Calculated properties

Calculations on a (10-10) film of Sr2LaAg6 (about 14 Å thick ({11-20} on the underlying hexagonal axes), with Cd for the outermost Ag) with DFT (PBEsol) yield a DOS within ~0.2 eV of EF of 0.680 states/eV per atom.